Calculations on BiRhTe (P3m1) with r2SCAN+rVV10 yield a density of 9.96 g cm⁻³, an energy relative to competing phases of 193 meV atom⁻¹, an atomisation energy per atom of 3.87 eV per atom and a Fermi-level density of states of 0.69 per eV per atom. Experimentally, BiRhTe (pyrite type) has a density of 10.61 g/cm³ (298 K, X-ray density).
With r²SCAN, we obtain for SmBiV2O8 (I4132) a density of 5.86 g cm⁻³ and an energy relative to competing phases of 123 meV atom⁻¹.
Calculations on NiIr7 (P-6m2) with r2SCAN+rVV10 yield a density of 21.26 g cm⁻³, an energy relative to competing phases of 36 meV atom⁻¹, an atomisation energy per atom of 7.23 eV per atom and a Fermi-level density of states of 1.03 per eV per atom.
With r²SCAN, we obtain for RbZr$_{2}$F$_{9}$ (Pnma) a density of 4.90 g cm⁻³, an energy relative to competing phases of 52 meV atom⁻¹ and an atomisation energy per atom of 5.54 eV per atom.
Calculations on Mg$_{2}$RhGe$_{2}$ (P4/mbm) with r²SCAN yield a density of 5.79 g cm⁻³, an atomisation energy per atom of 3.75 eV per atom and a Fermi-level density of states of 0.18 per eV per atom.
With r²SCAN, we obtain for CsYO$_{2}$ (P6$_{3}$/mmc) a density of 5.71 g cm⁻³, an energy relative to competing phases of -40 meV atom⁻¹ and an atomisation energy per atom of 5.51 eV per atom.
Calculations on CaGa$_{2}$Br$_{5}$Cl (P2$_{1}$2$_{1}$2$_{1}$) with r2SCAN+rVV10 yield a density of 3.91 g cm⁻³, an energy relative to competing phases of 9 meV atom⁻¹ and an atomisation energy per atom of 3.29 eV per atom.
Calculations on K$_{2}$HfAs$_{6}$O$_{12}$ (P2$_{1}$/c) with r²SCAN yield a density of 3.65 g cm⁻³ and an atomisation energy per atom of 4.61 eV per atom.